According to PBE0, La2O2Se (lanthanum oxyselenide) (P-3m1) has an Eg (PBE0) of 4.09 eV.

According to r²SCAN, ScNbH4 (P4/mmm) has an average volume per atom of 8 A^3/atom.

According to r²SCAN, EuPd2Bi2 (P4/nmm) has an E_form of -0.6 eV/atom.

At the r2SCAN+rVV10 level, Tl4Nb2S11 (C2) (remark: the crystal is unstable) shows an energy release (−ΔE) on reactive uptake of O2 of 5.18 eV per molecule.